First-principles data

Q: What does optB88-vdW//rev-vdW-DF2 give for splitting of CH3N(CH2)CH2C(CH2)O* into co-products CH2C(CH2)O* and CH3NCH2* on the (111) face of copper (remark: not checked against measurements)?
A: The ΔE_rxn (species adsorbed separately) is -0.01 eV.

Task: estimate the rev-vdW-DF2 result for the reaction C2H4* → CH2CH* + H* on Rh(111) precovered with 6.0 CH3C per nm² (1.01 nm² cell) (remark: not checked against measurements).
Answer: ΔE_rxn (species adsorbed separately) -0.10 eV

Q: What does rev-vdW-DF2 give for the formation of H* and O* from OH* on the Si-terminated (021) plane of C49-type TiSi2 (axis convention a < c < b) (remark: not checked against measurements)?
A: The ΔE_rxn (species adsorbed separately) is -0.40 eV.

Task: estimate the HSE06-D3(BJ)//r2SCAN+rVV10 result for the reaction [C2H2N3]* + MoCl5 → Cl* + [C2H2N3]MoCl4 at a full inhibitor layer of 1,2,4-triazole (bound by triazole + NH2* → C2H2N3* + NH3; 3.4 per nm²) on amorphous Si3N4 with 4.3 NH2 and 4.3 NH per nm² (1.16 nm² cell) (remark: not checked against measurements; its edge-sharing tetrahedra may be unusually reactive; one patch of a glass that a learned potential made; the slab has a lower form).
Answer: energy change of reaction from isolated reactants to adsorbed products -0.71 eV and reaction energy between isolated reactants and isolated products 0.23 eV

Task: estimate the optB88-vdW//rev-vdW-DF2 result for the reaction SiFI3* → SiI3* + F* on Si-terminated tetragonal MoSi2(112) (remark: not checked against measurements; an adsorbate has partly split).
Answer: ΔE_rxn (species adsorbed separately) -0.32 eV

Task: estimate the optB88-vdW//rev-vdW-DF2 result for the reaction CH3CH(CH2)CH3* → CH3C(CH2)CH3* + H* on Al/Rh-terminated RhAl(110) (remark: not checked against measurements).
Answer: ΔE_rxn (species adsorbed separately) -0.32 eV

Task: estimate the r2SCAN+rVV10 result for the reaction [C2H2N3]* + Hf(NMe2)4 → NMe2* + [C2H2N3]Hf(NMe2)3* (Hf(NMe2)4 = tetrakis(dimethylamido)hafnium) at a full inhibitor layer of 1,2,4-triazole (bound by triazole + OH* → C2H2N3* + H2O; 4.2 per nm²) on amorphous HfO2 surface bearing 6.7 OH groups per nm² (supercell area of 1.19 nm²) (remark: not checked against measurements; one patch of a glass that a learned potential made).
Answer: energy change of reaction from isolated reactants to adsorbed products -1.11 eV

Task: estimate the rev-vdW-DF2//r2SCAN+rVV10 result for the reaction SiHMe3 → SiMe3* + H* (dissociative adsorption) on Ru(0001) surface, no adsorbates or surface termination groups (surface supercell of 1.01 nm²) (remark: not checked against measurements).
Answer: reaction energy ΔE, separated reactants → product -1.75 eV

Task: estimate the rev-vdW-DF2 result for the reaction Si3H8* + F* → SiH3SiH2SiH2* + HF* on Si-terminated PtSi(011) (axes b < a < c) (remark: not checked against measurements).
Answer: ΔE_rxn (species adsorbed separately) 0.84 eV

Q: What does r2SCAN+rVV10//rev-vdW-DF2 give for the surface reaction AlH(CH3)2* + CuCl* ⟶ AlH(CH3)2Cl* + Cu* on the Al-terminated (001) slab of θ-phase CuAl2 (remark: this method puts whole depositions too far uphill; an adsorbate has partly split; the surface itself rearranges)?
A: The ΔE_rxn (species adsorbed separately) is -0.18 eV.

Task: estimate the r2SCAN+rVV10//rev-vdW-DF2 result for loss of one Br atom from adsorbed SiBr3I to the surface, forming SiBr2I* and Br*, on Si-terminated WSi2(112) in the tetragonal phase (remark: not checked against measurements; an adsorbate has partly split).
Answer: ΔE_rxn (species adsorbed separately) -1.50 eV

Q: What does RPBE//rev-vdW-DF2 give for the reaction Al(CH3CH(CH2)CH3)(CH3CH(CH3)O)* → Al(CH3CH(CH2)CH3)* + CH3CH(CH3)O* on Al-terminated Al3Ti(110) (remark: this method puts whole depositions too far uphill)?
A: The ΔE_rxn (species adsorbed separately) is 0.24 eV.

Task: estimate the RPBE//rev-vdW-DF2 result for H transfer to the surface, BH2OC(CH3)(CHC(CH3)(O))* → BHOC(CH3)(CHC(CH3)(O))* + H*, on Mo(111) (remark: not checked against measurements).
Answer: ΔE_rxn (species adsorbed separately) -0.47 eV

Task: estimate the RPBE//rev-vdW-DF2 result for surface decomposition of CH2* to CH* + H* on the Al termination of Al3Ta(110) (remark: not checked against measurements).
Answer: ΔE_rxn (species adsorbed separately) 0.80 eV

Q: What does rev-vdW-DF2//r2SCAN+rVV10 give for the reaction O-[C5H13O2Si]* + Mo(NtBu)2(NMe2)2 → O-Mo(NtBu)2(NMe2)* + [C5H13O2Si]NMe2 (Mo(NtBu)2(NMe2)2 = bis(tert-butylimido)bis(dimethylamido)molybdenum) at a full inhibitor layer of trimethoxy(propyl)silane (bound by Si(nPr)(OMe)3 + H* → SiC5H13O2* + CH4O; 2.8 per nm²), less one molecule per cell, on amorphous SiO2 surface bearing 4.1 OH groups per nm² (supercell area of 1.45 nm²) (remark: not checked against measurements; one patch of a glass that a learned potential made; the slab has a lower form)?
A: The energy change of reaction from isolated reactants to adsorbed products is 1.23 eV.

Q: What does optB88-vdW//rev-vdW-DF2 give for AlH2Cl* → AlH2* + Cl* on Al/Sc-terminated Al3Sc(111) (remark: this method puts whole depositions too far uphill)?
A: The ΔE_rxn (species adsorbed separately) is -0.32 eV.